First-principles data

formula  symmetry  functional  result  measured
WMo$_{2}$Te$_{2}$O$_{15}$  Cc  r2SCAN meta-GGA  optical permittivity ε$_{opt}$ 5.56; lowest optical phonon frequency 70 cm^-1; wavenumber of the highest vibrational mode at the Brillouin zone center with TO–LO splitting 1040 cm^-1; maximum refractive index n over all polarization directions 2.46; largest principal Born effective charge of Mo 8.89 e  -
sodium fluoride  P4$_{2}$/mcm  r2SCAN meta-GGA  optical permittivity ε$_{opt}$ 1.73  NaF (phase not stated): electronic permittivity = 1.74 (optical)